Calculated properties

HSE06 hybrid DFT gives CdPb5S6 (C2/m) an elastic Debye temperature of 217.9 K.